Simulation summary

crystal  symmetry  method  result
orthorhombic Tl2TiO3  Pnma  r²SCAN  O rms displacement from equilibrium along a, ⟨u_a²⟩^(1/2), at 298 K 0.128 Å; root mean square displacement (RMSD) of O along the crystallographic b axis at 298 K 0.121 Å; 298 K rms displacement ⟨u_c²⟩^(1/2) of oxygen atoms 0.152 Å
orthorhombic CuTaS3  Pnma  HSE06 with spin–orbit coupling  intrinsic carrier density at 600 K 4e+15 cm⁻³; intrinsic carrier density at 900 K 3.1e+17 cm⁻³